DFT-HSE06 gives Ti3Ga(111) surface (Pm-3m) (9.2 Å thick film) (remark: doubtful: it includes the strain energy of another functional's geometry) a surface formation energy of 2.03 J/m2. DFT-PBEsol predicts that LaGa3Al(100) surface (I4mm) (9.0 Å thick film) has a surface formation energy of 0.77 J/m2. DFT-PBEsol gives Co3Al4(11-20) surface (R3m) (4.1 Å thick film) a surface formation energy of 1.80 J/m2. DFT-PBEsol predicts that ScNbP(110) surface (Pnma) (9.4 Å thick film) has a surface formation energy of 2.17 J/m2. DFT-r2SCAN predicts that the (100) surface of CuHfP2 (P4/nmm) (10.6 Å film) has a surface formation energy of 1.40 J/m2. DFT-r2SCAN gives FeNi6(10-11) surface (R-3) (4.1 Å thick film) a surface formation energy of 2.59 J/m2. r²SCAN+SOC gives GaB2As2Sb(100) surface (Imm2) (7.1 Å thick film) (remark: doubtful: it includes the strain energy of another functional's geometry) a surface formation energy of 0.69 J/m2. SG4 gives Ba2Pb(001) surface (Pnma) (15.9 Å thick film) (remark: doubtful: it includes the strain energy of another functional's geometry) a surface formation energy of 0.70 J/m2. DFT-HSE06 gives the (10-10) surface of Zr4CN3 (P-3m1) (13.8 Å film) (remark: doubtful: it includes the strain energy of another functional's geometry) a surface formation energy of 2.35 J/m2. PET-OMAD-S (machine-learned potential) predicts that the (11-20) surface of Sn4SbP2 (R-3m) (10.2 Å film) has a surface formation energy of 0.51 J/m2. PET-OMat-S (machine-learned potential) gives Sc3FeIn3Ge2(10-10) surface (P-62m) (18.3 Å thick film) a surface formation energy of 0.92 J/m2. PET-MAD-S 1.6 (machine-learned potential) gives TaRhGe(010) surface (Pnma) (7.7 Å thick film) a surface formation energy of 2.62 J/m2.